compound & symmetry & method & other spins edge below the valence band top [eV] & other spins edge above the conduction band bottom [eV] \\
\hline
C18H22CuN4O8S2 & P-1 & r²SCAN+rVV10 & 1.09 & 0.00 \\
CrRhSbO6 & P4_2nm & r²SCAN+U & 0.43 & 1.47 \\
C10H13CuN3O7 & P-1 & r²SCAN+rVV10 & 0.12 & 0.89 \\
BaCuCrF7 & Cc & r²SCAN+U & 0.70 & 2.09 \\
LiMoCl6 & P1 & r²SCAN+U+rVV10 & 0.08 & 0.16 \\
RbNpSn2Br8 & P2/m & r²SCAN+U & 0.51 & 0.03 \\
Gd4Si3S12 & P2_1/c & r²SCAN & 0.06 & 0.05 \\
Bi3B6O14 & P1 & r²SCAN & 0.01 & 3.62 \\
CsRbFeF6 & I-4m2 & r²SCAN+U & 1.23 & 1.82 \\
Cs2U3(HPO3)4(PO4)2 & C2/m & r²SCAN+U & 1.78 & 0.75 \\
Li5CrBr2Cl6 & Cmmm & r²SCAN+U & 0.17 & 1.40 \\
K2LiPuBr6 & P2_1/c & r²SCAN+U & 1.09 & 1.71 \\